DFT (PBE) predicts that CoCuAl2 (space group Cmme) (+3% biaxial strain in the (001) plane) has a lattice parameter a of 5.171 Å, a lattice parameter b of 8.144 Å, a c of 4.978 Å, a calculated density of 5.590 g/cm^3, a mean NN distance of 2.482 Å and a shortest Co nearest-neighbour distance of 2.474 Å. WC predicts that MgCdS2 (space group P3m1) has a volume per atom of 23.7 Å³/atom.